NaMgN [P213] / r2SCAN meta-GGA / crystallographic density D_x: 2.37 g/cm^3 / E_hull (compound itself excluded from the hull): 150 meV per atom / E_coh: 2.91 eV/atom
tetragonal TiNbIr3Zn [P4/nmm] / r2SCAN meta-GGA / bulk modulus K: 254 GPa